Computed values

We ran PBE0-D3(BJ)//ωB97X-D3(BJ) on gaseous Si(nBu)Cl2 (name: butyldichlorosilicon) (remark: this method's mean absolute error is over its lab check's limit) and found that its adiabatic electron affinity is 2.08 eV.